DFT results

Q: What does TASK give for an O vacancy near the interface of amorphous HfO2 on amorphous SiO2 (2.7 Å into the amorphous HfO2 from interface 1, at a site bonded to 3 Hf) (remark: one site in one model; not converged with the cell's size; the same calculation in HSE06 missed its lab check)?
A: The ε(+1/0) − E_VBM, a-HfO2 is 3.73 eV.